Calculated properties

When CeNiSi [P63/mmc] is calculated with DFT (PBEsol), the index of refraction at 193 nm is 1.972 and the imaginary refractive index (193 nm) is 2.080.
When rhombohedral SrZrN2 [R-3m] is calculated with SevenNet-0 (machine-learned potential), the volume per atom is 14.9 Å3/atom.
We ran MACE-MPA-0 (machine-learned potential) on monoclinic Sr5Pt4 [C2/m] (remark: without LO-TO splitting) and found that its highest phonon wavenumber at q = 0 (without LO–TO splitting) is 135 cm^-1.
When cubic BaAlO3 [Pm-3m] is calculated with DFT (r2SCAN), the volume per atom is 11.9 Å3/atom.
We ran DFT (r2SCAN) on tetragonal Fe4CoNi15 [P4/mmm] and found that its a is 3.502 Å, its lattice parameter c is 17.64 Å, its crystallographic density Dx is 8.928 g/cm3, its average nearest-neighbor distance is 2.476 Å, its shortest Ni–neighbor distance in the first coordination shell is 2.476 Å and its maximum first-shell bond length around nickel is 2.488 Å.
We ran DFT (PBEsol) on tetragonal CoNi4Ag3 [P4mm] ((100) in-plane biaxial strain of +3%, no out-of-plane cell relaxation) and found that its net magnetic moment μ is 0.49 Bohr magnetons per atom.
We ran DFT (r2SCAN) on Ge3Se2Te [P2/m] and found that its formation energy per atom is -0.07 eV/atom.
We ran DFT (PBEsol) on monoclinic VTaO4 [P2/c] and found that its density of states within about 0.4 eV of the Fermi energy is 0.446 states/eV per atom, its spin polarization near the Fermi level is 99.23 % and its largest local spin magnetic moment μ_spin is 1.533 μB.